1. rhombohedral RaGa2H6 in #160: LDA+SOC calculated E_g^dir 2.355 eV
2. hexagonal Ga2C in #194, on the lattice of Al2C: HSE12+SOC calculated electronic band gap 0.5 eV